Crystal	Case	Functional	Remark	Mean static electronic polarizability [Å³]
gaseous MoCp(allyl)(CO)	name: (allyl)(carbonyl)(cyclopentadienyl)molybdenum	ωB97M-V without VV10//ωB97X-D3(BJ)	not checked against measurements; a ground state's spin is unsure	21.1
gaseous Ta(NtBu)H2	name: (tert-butylimido)dihydridotantalum	ωB97M-V without VV10//ωB97X-D3(BJ)	not checked against measurements	16.9
gaseous PbCl3	name: lead trichloride	ωB97M-V without VV10//ωB97X-D3(BJ)	not checked against measurements	14.3
gaseous AuI2	name: gold diiodide	ωB97M-V without VV10//ωB97X-D3(BJ)	not checked against measurements	50.6
gaseous Ta(NEtMe)2	name: bis(ethylmethylamido)tantalum	ωB97M-V without VV10//ωB97X-D3(BJ)	not checked against measurements	24.5
gaseous InEt2Cl	name: chlorodiethylindium	ωB97M-V without VV10//ωB97X-D3(BJ)	not checked against measurements	15.3
gaseous RuCl(CO)3	name: tricarbonylchlororuthenium	ωB97M-V without VV10//ωB97X-D3(BJ)	not checked against measurements	14.4
gaseous SnCl(NMe2)	name: chloro(dimethylamido)tin	ωB97M-V without VV10//ωB97X-D3(BJ)	not checked against measurements	13.9
gaseous AlH3(NCMe)	name: (acetonitrile)trihydridoaluminium	ωB97M-V without VV10//ωB97X-D3(BJ)	not checked against measurements	9.67
gaseous RuH2(PF3)4	name: dihydridotetrakis(trifluorophosphine)ruthenium	ωB97M-V without VV10//ωB97X-D3(BJ)	not checked against measurements	19.2
gaseous SiH2(OH)	name: dihydrido(hydroxo)silicon	ωB97M-V without VV10//ωB97X-D3(BJ)	not checked against measurements	5.56
gaseous ZrF4(AsH3)	name: (arsine)tetrafluorozirconium	ωB97M-V without VV10//ωB97X-D3(BJ)	not checked against measurements	10.2